DFT results

HF on hydroxylated bixbyite Y2O3(111) with 3.1 bridging OH per nm² (coverage 0.52 per nm², reacted: split into F (on Y) and H (on O), 1 F-H bond opened) was studied in RPBE-D3//r²SCAN+rVV10 (remark: not checked against measurements; other products may be lower), where its reactive adsorption energy relative to the gas-phase molecule (negative = exothermic) equals -2.01 eV.
Within r²SCAN+rVV10, CoCp(CO)2 adsorbed on bare Ir(111) (coverage 0.98 per nm², reacted: split into CoC5H5 (on Ir) and 2 × CO (on Ir), 2 Co-C bonds opened) (remark: this method missed its lab check; other products may be lower) is found to have a reactive adsorption energy relative to the gas-phase molecule (negative = exothermic) of -4.48 eV.
MoOCl4/anatase-TiO2(101), clean surface (coverage 0.86 per nm², reacted: split into MoOCl3 (on O and Ti) and Cl (on Ti), 1 Mo-Cl bond opened) was studied in r²SCAN+rVV10 (remark: not checked against measurements; other products may be lower), where its reactive adsorption energy relative to the gas-phase molecule (negative = exothermic) equals -1.72 eV.
Within rev-vdW-DF2//r²SCAN+rVV10, Hf(OEt)4 adsorbed on dried amorphous SiO2, with strained, exposed Si and 1.4 free OH per nm² (coverage 0.34 per nm², reacted: split into HfC6H15O3 (on O and Si) and C2H5O (on Si), 1 Hf-O bond opened) (remark: the same calculation in r2SCAN+rVV10 missed its lab check; one small patch, and a learned potential made the glass; counts from the monomer, though the vapour can be largely dimers; the surface is metastable, as it has a lower form; other products may be lower) is found to have a reactive adsorption energy relative to the gas-phase molecule (negative = exothermic) of -4.97 eV.
Within RPBE-D3//r²SCAN+rVV10, GeCl4 on the Si(100)-(2×1):H surface, one H on every dimer atom (coverage 0.85 per nm², reacted: split into GeCl3 (on Si) and Cl (on Si), 1 Ge-Cl bond opened) (remark: not checked against measurements; other products may be lower) is found to have a reactive adsorption energy relative to the gas-phase molecule (negative = exothermic) of -0.79 eV.
hexafluorobutadiene adsorbed on bare NiAl(110) (coverage 1.08 per nm², reacted: split into 2 × F (on Al) and C4F4 (on Al and Ni), 2 C-F bonds opened) was studied in vdW-DF2 (remark: the same calculation in r2SCAN+rVV10 missed its lab check; other products may be lower), where its reactive adsorption energy relative to the gas-phase molecule (negative = exothermic) equals -4.22 eV.
Within r²SCAN+rVV10, HCl on GaN(0001) with 75% of top Ga sites capped by OH and 25% by H2O (coverage 0.95 per nm², reacted: split into Cl (unbound) and H (on O), 1 Cl-H bond opened) (remark: not checked against measurements; the slab has an unscreened polarization field; the surface is metastable, as it has a lower form; other products may be lower) is found to have a reactive adsorption energy relative to the gas-phase molecule (negative = exothermic) of -0.98 eV.
Within ωB97M-V//r²SCAN+rVV10, ZnEt2 adsorbed on bare β-Ga2O3(010) (coverage 0.73 per nm², reacted: split into ZnC2H5 (on Ga and O) and C2H5 (on Ga), 1 Zn-C bond opened) (remark: not checked against measurements; the surface is metastable, as it has a lower form; other products may be lower) is found to have a reactive adsorption energy relative to the gas-phase molecule (negative = exothermic) of -3.28 eV.
Within rev-vdW-DF2//r²SCAN+rVV10, Br2 adsorbed on the hydrogen-terminated Si0.5Ge0.5(100) surface with a (2×1) dimer reconstruction and a single H on each dimer atom (coverage 0.82 per nm², reacted: split into Br (on Ge) and Br (on Si), 1 Br-Br bond opened) (remark: not checked against measurements; one random arrangement of the alloy; other products may be lower) is found to have a reactive adsorption energy relative to the gas-phase molecule (negative = exothermic) of -2.50 eV.
Hf(MeCp)2Me(OMe) adsorbed on bare α-MoO3(010) (coverage 0.77 per nm², reacted: split into HfC13H17O (on O) and CH3 (on O), 1 Hf-C bond opened) was studied in rev-vdW-DF2//r²SCAN+rVV10 (remark: not checked against measurements; electrons probably enter the slab's conduction band, so it's sensitive to the cell and method; other products may be lower), where its reactive adsorption energy relative to the gas-phase molecule (negative = exothermic) equals -1.73 eV.
Within RPBE, HF on the Ti-ended clean TiN(111) slab (coverage 1.08 per nm², reacted: split into F (on Ti) and H (on Ti), 1 F-H bond opened) (remark: the same calculation in r2SCAN+rVV10 missed its lab check; the slab's magnetism is unchecked; other products may be lower) is found to have a reactive adsorption energy relative to the gas-phase molecule (negative = exothermic) of -3.41 eV.
HfCp(NMe2)3 adsorbed on bare AlN(10-10) (coverage 0.59 per nm², reacted: split into HfC9H17N2 (on Al and N) and C2H6N (on Al), 1 Hf-N bond opened) was studied in rev-vdW-DF2//r²SCAN+rVV10 (remark: not checked against measurements; other products may be lower), where its reactive adsorption energy relative to the gas-phase molecule (negative = exothermic) equals -4.51 eV.